Computed values

Compound, System, Functional, Remark, Result
cyclo[CCCH(O)CHCHCH](ads) → CCHCHCHCH(C)O(ads) on Ru(10-11), -, harmonic transition-state theory on optB88-vdW//rev-vdW-DF2, the same calculation in rev-vdW-DF2 missed its lab check on barriers, "log10 k_fwd (s⁻¹) at 200 °C 2.9; log10 k_fwd (s⁻¹) at 300 °C 4.7; log10 k_fwd (s⁻¹) at 400 °C 6.0; log10 kb(300 °C) in s⁻¹, backward reaction 2.6"
amorphous In-Ga-Zn oxide (In:Ga:Zn = 4:2:3), "O atom (bonded to 3 In and 1 Ga at 1.89 to 2.36 Å), defect-free, quenched sample 1", r2SCAN with semicore states, such values missed their lab check; a learned potential made the glass, nuclear quadrupole coupling constant C_Q of ¹⁷O 1.54 MHz
a-InGaZnO (In:Ga:Zn = 2:1:1), "O atom (bonded to 2 In and 1 Ga; 3.47 Å from the defect) at an O vacancy holding two H (charge +2; as one H on metal and a hydroxyl; the missing O was bonded to 2 In and 2 Zn; nearest metals Zn at 1.9 Å, In at 2.2 Å, In at 2.2 Å, Zn at 2.6 Å and Zn at 3.5 Å)", LAK on r2SCAN geometries, such values missed their lab check; a learned potential made the glass, nuclear quadrupole coupling constant C_Q of ¹⁷O 4.68 MHz
the reaction TiCpCl2* + AlH(CH3)2Cl* → Ti(CH3)CpCl2* + AlH(CH3)Cl* on Al-terminated γ-TiAl(110), -, harmonic transition-state theory on r2SCAN+rVV10//rev-vdW-DF2, "the same calculation in rev-vdW-DF2 missed its lab check on barriers; the barrier may be far too high, as the path may not begin at the reactant's lowest pose; only an estimate, as no saddle converged; the slab's lower magnetic state isn't used; further bonds break past the saddle", base-10 logarithm of the per-site reverse rate constant in s⁻¹ at 300 °C and unit coverages 5.1
orthorhombic Hf0.5Zr0.5O2(100) on amorphous Al2O3, O atom (bonded to 3 Al at 1.76 to 2.01 Å; 1.3 Å into the amorphous Al2O3 from the interface) in a stack, HSE06 ΔSCF, atoms' shifts narrowly missed their lab check; one small model of the interface; the alloy is an ordered stand-in; includes this model's interface dipole, O 1s binding energy shift with respect to the average peak position within the orthorhombic Hf0.5Zr0.5O2 1.03 eV
gaseous GeH2(vinyl), name: dihydrido(vinyl)germanium, binary-encounter-Bethe (BEB) theory on Hartree-Fock orbitals with an ωB97M-V threshold, not checked against measurements, "rate coefficient for ionization by electron impact (Maxwell–Boltzmann distribution, k_BT_e = 2 eV) 5.1e-16 m³/s; rate coefficient for ionization by electron impact (Maxwell–Boltzmann distribution, k_BT_e = 3 eV) 3.1e-15 m³/s; rate coefficient for ionization by electron impact (Maxwell–Boltzmann distribution, k_BT_e = 5 eV) 1.6e-14 m³/s; rate coefficient for ionization by electron impact (Maxwell–Boltzmann distribution, k_BT_e = 10 eV) 7.4e-14 m³/s"
gaseous SiMeCl2, name: dichloro(methyl)silicon, PBE0-D3(BJ)//ωB97X-D3(BJ), not checked against measurements, vertical IE 8.51 eV; adiabatic ionization energy (AIE) 7.32 eV; electron affinity at the fixed neutral geometry 1.19 eV; E(neutral) − E(anion) at the anion's equilibrium geometry 2.81 eV
gas-phase reaction SiH2(NHtBu)2 + NH3 → SiH(NH2)(NHtBu)2 + H2, -, ωB97M-V//PBE0-D3(BJ), not checked against measurements; the barrier from the reactants' complex may be much higher, "enthalpy of activation at 298 K (one step, relative to separated reactants) 134.2 kJ mol⁻¹; Gibbs free energy of activation at 298 K and 1 bar (one step, relative to separated reactants) 184 kJ mol⁻¹; Gibbs free energy of activation at 500 K and 1 bar (one step, relative to separated reactants) 218 kJ mol⁻¹; Gibbs free energy of activation at 700 K and 1 bar (one step, relative to separated reactants) 251 kJ mol⁻¹"